formula & space group & case & functional & result \\
\hline
monoclinic Ir1 Pt10 Rh1 & C2/m & (001) plane strained biaxially by +3% & PET-MAD-S 1.6 (machine-learned potential) & lowest q = 0 optical phonon frequency ν_opt (minus sign if imaginary) 78.00 1/cm \\
vacancy-ordered double perovskite cesium hafnium bromide & Fm-3m & starting from the Fm-3m structure & r2SCAN meta-GGA & lowest q = 0 optical phonon frequency ν_opt (minus sign if imaginary) 31.54 1/cm; mean high-frequency relative permittivity 3.140; directionally averaged long-wavelength refractive index 1.772; double refraction (ne − no) 0.000 \\